DFT results

1. strontium-doped tetragonal Hf₀.₅Zr₀.₅O₂ (space group P42/nmc) with Sr on 9.38% of its cation sites and compensating vacancies on 4.69% of its O sites, stress-free, one quasi-random Zr15Hf14Sr3O61 cell: r2SCAN+rVV10 (remark: the tetragonal cell is distorted, and is tetragonal only on average; nearer to cubic than to tetragonal) effective coordination number of Sr 7.2, mean bond length of Sr 2.487 Å, effective coordination number of Hf 6.7, mean bond length of Hf 2.138 Å, effective coordination number of Zr 6.8, mean bond length of Zr 2.157 Å
2. the reaction CH3NHC* → CH3NC* + H* on Al/Co-terminated CoAl(110): rev-vdW-DF2 N-H distance in the transition state (breaking bond) 1.39 Å, magnitude of the transition state's imaginary frequency (rigid slab) 1197 cm-1, net Bader charge on the adsorbate in the transition state -0.72 e, zero-point correction to the forward barrier -0.20 eV
3. Si(100) 2×1 with both atoms of every dimer bearing one H, etch step (*Si)2(*SiH)SiF + HF(g) + NH3(g) → (*Si)(*SiH)SiF2 + *SiH + NH3(g) (HF breaking the Si-Si back bond, with NH3 as the proton's relay), 1.18 nm² cell: ωB97M-V//r2SCAN+rVV10 (remark: not checked against measurements) co-adsorption energy of both molecules before reaction (negative if bound) -0.99 eV, reaction energy (from the separated reactants to the separated products) -0.89 eV, reaction energy (from the separated reactants to the adsorbed products, before desorption) -1.22 eV, desorption energy of the gaseous product 0.33 eV
4. hydroxylated monoclinic HfO2(-111), with 2.3 terminal OH and 2.3 bridging OH per nm², reaction O-H* + O-Hf(OH)3* → (O)2Hf(OH)2* + H2O (condensation; following O-H* + HfCl4 → O-HfCl3* + HCl and then O-HfCl3* + H2O → O-HfCl2(OH)* + HCl and then O-HfCl2(OH)* + H2O → O-HfCl(OH)2* + HCl and then O-HfCl(OH)2* + H2O → O-Hf(OH)3* + HCl; the grafted Hf is bonded to two O and one OH of the surface), 1.31 nm² cell: r2SCAN+rVV10 Bader charge of the reacting H atom at the transition state 0.62 e
5. intermediate in the aqueous cleavage of the Si-C bond of Si(CH2SiH3)(OH)2-CH2SiH3 (a cluster model of SiC or SiCO) by HF2⁻, 3 further explicit waters, etchant at 1 mol/L, associative path; at this point: adduct: ωB97M-V/SMD//B3LYP-D4 Si-C Wiberg bond order (bond to the leaving group) 0.75, intrinsic atomic orbital charge on the central Si 1.70 e, intrinsic atomic orbital charge on the leaving C -1.10 e, Si-F Wiberg bond order (new bond) 0.44
6. I atom elimination from AsI₃ upon gas-phase electron capture to leave the AsI₂⁻ anion: ωB97M-V//ωB97X-D3(BJ) (remark: not checked against measurements; a ground state's spin is unsure) thermochemical threshold energy at 0 K -0.36 eV
7. CoSi₂ (Fm-3m), substitutional Nb (Nb_Co) in the off-centre configuration: LAK + defect scattering theory (remark: not checked against measurements) residual resistivity in the dilute limit 19.6 μΩ cm per at.%
8. gas-phase dissociative electron attachment e⁻ + Hf(vinyl)Cl3 → HfCl3 + C2H3⁻: r2SCAN-D4//ωB97X-D3(BJ) (remark: not checked against measurements) thermochemical threshold energy at 0 K 3.07 eV
9. a single W adatom on Mo(110) with Co in a quarter of its top layer: r2SCAN+rVV10 (remark: this method missed its lab check on metal adatoms; the added element's arrangement is assumed) adsorption energy from the free atom (negative if bound) -6.603 eV
10. the aqueous cleavage of the Si-C bond of SiF3-CH3 (a cluster model of a low-k organosilicate) by F⁻ with NH4⁺, 3 further explicit waters, etchant at 1 mol/L, its parts already together, associative path: r2SCAN-D4/SMD//B3LYP-D4 (remark: this method missed its lab check) Gibbs energy barrier at 25 °C (largest rise from the reactants or any minimum reached first) 113.2 kJ/mol, log10 of the Eyring rate per bond in s⁻¹ (25 °C, 1 mol/L of preassociated etchant) -7.0
11. clean NiSi(010) (Pnma setting, b the shortest axis), tricarbonyl(trimethylenemethane)ruthenium adsorbed on a full inhibitor layer of (dimethylamino)trimethylsilane (bound by SiMe3(NMe2) → SiC5H14N* + ½ H2; 0.9 per nm²), 1.13 nm² cell: transition-state theory on r2SCAN+rVV10 (remark: not checked against measurements; the slab has a lower form; with estimated vibrations) Arrhenius activation energy of molecular desorption (250 °C) 1.17 eV, log10 of the prefactor of molecular desorption in s⁻¹ (250 °C) 19.7, log10 of the rate constant of molecular desorption in s⁻¹ (150 °C) 5.8, log10 of the rate constant of molecular desorption in s⁻¹ (250 °C) 8.4, log10 of the rate constant of molecular desorption in s⁻¹ (350 °C) 10.2
12. amorphous HfO₂ layer between (001)-oriented TiN electrodes, Ti atom (bonded to 4 N at 2.00 to 2.12 Å and 1 O at 2.17 Å; 2.3 Å from the defect's centre; in the electrode's outer plane) at an N vacancy (in the electrode's outer plane) in a stack: DFT-r2SCAN (remark: one small model of the interface; the stack has a lower, rebuilt form) Bader charge of Ti (ground state) 1.68 e
13. tetragonal (P42/nmc) HfO2 with Y on 3.12% of the cation sites and F on 1.56% of the anion sites, stress-free, one quasi-random Hf31YO63F cell: r2SCAN+rVV10 effective coordination number of Y 7.5, mean bond length of Y 2.275 Å, effective coordination number of Hf 6.5, mean bond length of Hf 2.136 Å, effective coordination number of O 3.3, mean bond length of O 2.139 Å
14. a-SiO₂ (normal density, bond-switching model), one N2 molecule, at one cell's bottleneck, in a ring of 7 Si and 7 O atoms, centred 2.38 Å from the nearest atom of the undisturbed glass, closest contact N to O 2.55 Å: transition-state theory on r2SCAN+rVV10 (remark: this method missed its lab check on average over such films; the glass is a bond-switching model; uncertain by an order of magnitude or more; this model of silica is too open, and so too permeable) log10 of the permeability in mol/(m s Pa) (that cell's, dilute gas, 25 °C) -25.7, log10 of the permeability in mol/(m s Pa) (that cell's, dilute gas, 200 °C) -21.8, log10 of the permeability in mol/(m s Pa) (that cell's, dilute gas, 400 °C) -19.8, log10 of the permeability in mol/(m s Pa) (that cell's, dilute gas, 900 °C) -17.6
15. gas-phase dissociative ionization e⁻ + GaMe3(SMe2) → GaMe2(SMe2) + CH3⁺ + 2 e⁻: ωB97M-V//ωB97X-D3(BJ) (remark: not checked against measurements) thermochemical threshold energy at 0 K 13.04 eV
16. Li2CuP (P63/mmc), r2SCAN structure: DFT-r2SCAN mean Fermi velocity 6.29 ×10⁵ m/s
17. surface reaction SiH₂OH_ads → SiH₂_ads + OH_ads over Ru(0001): harmonic transition-state theory on rev-vdW-DF2 (remark: this method missed its lab check on barriers; a bond is so stretched that an adsorbate may be little more than its pieces; the barrier may be far too high, as the path may not begin at the reactant's lowest pose) log10 of the forward rate constant in s⁻¹ (200 °C) 0.1, log10 of the forward rate constant in s⁻¹ (300 °C) 2.2, log10 of the forward rate constant in s⁻¹ (400 °C) 3.6
18. gaseous ZnO, name: zinc monoxide: PBE0-D3(BJ)//ωB97X-D3(BJ) (remark: not checked against measurements; the neutral has a lower form) adiabatic ionization energy 8.94 eV, vertical electron affinity 2.12 eV
19. Si2N2O on Si(001), Si dangling bond (backed by three Si, a centre of the Pb family) near the interface, 0.8 Å into the Si from interface 1, total charge +1, reaction: among the atoms of Si-H + H in a bond of the channel, a step that breaks Si-H and forms Si-Si and H-H: DFT-r2SCAN (remark: one path at one site in one model; the same calculation in HSE06 missed its lab check) energy of the initial state relative to the neutral dangling bond alone, H2 in the gas and a hole at the valence edge of Si -0.20 eV, energy of the final state relative to the neutral dangling bond alone, H2 in the gas and a hole at the valence edge of Si 0.43 eV
20. unmodified α-Al₂O₃(0001) surface, etch step Cl2(g) → Cl (on 1 Al) + Cl (on 1 O) (Cl2 breaking its Cl-Cl bond), 1.37 nm² cell: transition-state theory on RPBE//r2SCAN+rVV10 (remark: not checked against measurements) log10 of the rate of crossing the barrier in s⁻¹ (from the gas at 1 Torr, per free site, 25 °C) -4.9, log10 of the rate of crossing the barrier in s⁻¹ (from the gas at 1 Torr, per free site, 250 °C) -1.9, log10 of the rate of crossing the barrier in s⁻¹ (from the gas at 1 Torr, per free site, 600 °C) -0.1, log10 of the rate constant of crossing the barrier in s⁻¹ (from the adsorbed state, 25 °C) 2.2, log10 of the rate constant of crossing the barrier in s⁻¹ (from the adsorbed state, 250 °C) 6.6
21. gas-phase reaction Hf(NMe2)3(OiPr) → Hf(NMe2)3 + OiPr: a collision-limit estimate on PBE0-D3(BJ) (remark: not checked against measurements) log10 of an upper bound on the high-pressure rate constant in s⁻¹ (200 °C) -35.1, log10 of an upper bound on the high-pressure rate constant in s⁻¹ (300 °C) -25.6, log10 of an upper bound on the high-pressure rate constant in s⁻¹ (400 °C) -18.9
22. amorphous InGaZnO4 of low density (5.53 g/cm³), In atom (bonded to 6 O; to 5 O without the defect; 2.61 Å from the defect) at interstitial H (charge -1; as a hydroxyl; nearest metals Zn at 2.3 Å, In at 2.5 Å, In at 2.6 Å, In at 3.0 Å and Ga at 3.5 Å): DFT-r2SCAN (remark: not checked against measurements; a learned potential made the glass; metals trap two of the electrons, and in HSE06 such forms are almost never as stable as charge +1; includes a lasting rearrangement of the glass; without the cell's charged background, about 0.2 eV higher per unit of positive charge; with the core hole its sign may differ) initial-state In 1s binding-energy shift (relative to its element's mean in the defect-free film) -0.78 eV, initial-state In 1s binding-energy shift (relative to the same atom without the defect) -0.54 eV
23. C (Fd-3m), N at an interstitial site (Nᵢ), charge 0, spin 1/2, about C2v symmetry, nucleus: C with 4 C at 1.42 to 1.58 Å, 1.42 Å from the atom with the most spin, mean of 2 alike: DFT-HSE06 isotropic ¹³C hyperfine coupling a -26.2 MHz, axial ¹³C hyperfine coupling b (A∥ = a + 2b) -1.41 MHz, net spin on the atom (in its Voronoi cell) -0.003 electrons, net s spin on the atom (in its PAW sphere) -0.004 electrons, net p spin on the atom (in its PAW sphere) -0.018 electrons
24. epsilon-ZrH₂ (I4/mmm), r2SCAN structure: PBEsol + Boltzmann transport with a constant mean free path (remark: the same calculation in r2SCAN missed its lab check) ordinary weak-field Hall coefficient at 295 K (negative if electron-like) (field along a) -1.47 ×10⁻¹⁰ m³/C, ordinary weak-field Hall coefficient at 295 K (negative if electron-like) (field along c) -8.51 ×10⁻¹⁰ m³/C, ordinary weak-field Hall coefficient at 295 K (negative if electron-like) (averaged over directions) -3.81 ×10⁻¹⁰ m³/C